{"formula": "single Ru adatom at the triangular-microfacet B-type step edge of Ru(0001), Si-substituted at every third edge site", "xc": "transition-state theory on r2SCAN+rVV10 with PBEsol's prefactor", "remark": "this method missed its lab check on barriers; functionals disagree on its spin; the slab's magnetism may be an artefact; the added element's arrangement is assumed", "intralayer hop rate per path on the terrace, 25 °C [s⁻¹]": 52, "intralayer hop rate per path on the terrace, 100 °C [s⁻¹]": 7800, "intralayer hop rate per path on the terrace, 250 °C [s⁻¹]": 2.4e+06, "intralayer hop rate per path on the terrace, 400 °C [s⁻¹]": 5.6e+07}
{"formula": "pristine C54-TiSi2(001)", "case": "reaction [C6H6N]* + MoCl5 → Cl* + [C6H6N]MoCl4 at a full inhibitor layer of aniline (bound by aniline → C6H6N* + H*; 4.5 per nm²), A = 1.57 nm², P = 10 Pa", "xc": "transition-state theory on rev-vdW-DF2//r2SCAN+rVV10", "remark": "not checked against measurements; from a constrained structure, not a true saddle; the adsorbed precursor is ionized, so this holds only at about one per cell; the slab has a lower form; with estimated vibrations", "log10 of the net rate per site in s⁻¹ at 250 °C, ignoring competing reactions": -13.9, "log10 of the net rate per site in s⁻¹ at 400 °C, ignoring competing reactions": -10.9, "log10 of the net rate per site in s⁻¹ at 550 °C, ignoring competing reactions": -9.0}
{"formula": "a free-standing (100) film of 8 cation layers cut from tetragonal (P42/nmc) ZrO2", "case": "indexed on a 3.6 × 3.6 × 5.2 Å cell, at -3% biaxial strain, bare", "xc": "PBEsol on r2SCAN+rVV10 geometries", "remark": "not checked against measurements", "energy of the equally strained parent crystal relative to the unstrained bulk monoclinic (P21/c) phase [meV per cation]": 122.8}
{"formula": "amorphous Si4O5N2 with one added Ru atom", "case": "lowest-energy site per supercell, averaged over supercells", "xc": "DD-PBE0 on r2SCAN geometries", "remark": "not checked against measurements; a learned potential made the glass", "transition level ε(1+/0) measured from the VBM [eV]": 3.77, "transition level ε(0/1-) measured from the VBM [eV]": 4.89}
{"formula": "the reaction AlCpCl2* → AlCpCl* + Cl* on Al/Rh-terminated RhAl(110)", "xc": "r2SCAN+rVV10//rev-vdW-DF2", "remark": "this method puts whole depositions too far uphill", "reaction energy with each species adsorbed separately [eV]": -0.11}
{"formula": "Σ49 (9-14)[11-2] symmetric tilt grain boundary in bcc Ta", "xc": "DFT (r2SCAN)", "remark": "not checked against measurements; may depend on the cell's size", "separation energy [J/m2]": 4.32}
{"formula": "Ir", "sg": "No. 225", "case": "free-standing 3.11 nm thick (111) film, 14-atomic-layer slab, ordered O adsorption on the top side at a coverage of 7.8 × 10¹⁴ atoms/cm², conduction along [10-1] at 300 K", "xc": "PBEsol + non-self-consistent spin-orbit coupling on rescaled r2SCAN geometries", "remark": "not checked against measurements", "width-normalized ballistic conductance [G₀/nm]": 53.5, "G_ballistic/A [×10¹⁵ S/m²]": 1.34, "ballistic conductance per unit area relative to bulk": 0.689, "σ/σ_bulk in the constant relaxation time approximation with τ = τ_bulk": 0.499, "ballistic conductance ratio G/G_clean (same crystallographic direction)": 0.790}
{"formula": "α-cristobalite SiO2(101) at a hydroxyl coverage of 4.9 nm⁻² (one OH per silanol Si)", "case": "reaction O-SiH3* + H → O-SiH2* + H2 (hydrogen abstraction by a radical; following O-H* + SiH3(NiPr2) → O-SiH3* + HNiPr2; the grafted Si is bonded to one O of the surface), cell area 1.63 nm²", "xc": "HSE06-D3(BJ)//r2SCAN+rVV10", "remark": "not checked against measurements", "activation energy from the adsorbed state [eV]": 0.03, "transition state energy E_TS referenced to the non-interacting reactants [eV]": -0.01, "activation barrier for the reverse reaction, starting from the adsorbed products [eV]": 0.60, "overall ΔE‡ including the desorption step (greatest rise from any state to any that follows it) [eV]": 0.09}